{"compound": "Ag2CdSiSeTe3", "space_group": "Cm", "system": "-2.4% biaxial strain in the (100) plane", "method": "PET-OMat-S (machine-learned potential)", "remark": "without LO-TO splitting", "highest zone-center phonon frequency [cm⁻¹]": 366}
{"compound": "HfSeH2", "space_group": "R3m", "method": "BLYP", "elastic constant C13 [GPa]": 35.04, "elastic constant C33 [GPa]": 178.1, "elastic constant C44 [GPa]": 47.76, "Poisson's ratio (Hill average)": 0.238, "longitudinal speed of sound in a polycrystal [km/s]": 4.555, "transverse speed of sound in a polycrystal [km/s]": 2.670}
{"compound": "BiZnSrNa", "space_group": "F-43m", "system": "in the NaSrHgBi lattice", "method": "DFT-PBEsol", "remark": "without LO-TO splitting", "highest zone-center phonon frequency [cm⁻¹]": 135}
{"compound": "LuHCl", "space_group": "R-3m", "method": "r2SCAN+D3(BJ)", "lattice constant a [Å]": 3.607, "lattice constant c [Å]": 26.89, "density [g/cm³]": 6.954, "mean distance to the nearest neighbour [Å]": 2.298}